Simulation summary

Q: What does mBEEF give for the Cd2Zn2S3Se (11-20) surface in R3m (10.0-Å-thick slab) (remark: doubtful: it includes the strain energy of another functional's geometry)?
A: The surface formation energy is 0.35 J/m2.

Task: estimate the r2SCAN result for the intermetallic MoPd8 (110) surface in I4/mmm (11.6-Å-thick slab).
Answer: electron work function 4.81 eV

Task: estimate the AM05 result for Ti3TaMo8 in Immm.
Answer: electronic DOS in a window of about ±0.4 eV centered on the Fermi energy 0.780 states/eV per atom

Q: What does r2SCAN give for a neutral missing nitrogen atom (next to 2 Mo, 1 Ti and 3 Zr) in zirconium titanium molybdenum nitride (Zr3TiMo2N6) in P-1 (36-atom supercell)?
A: The mean radial displacement of the defect's first coordination shell (positive outward) is -0.009 angstrom and the displacement d_max of the most displaced host atom is 0.182 angstrom.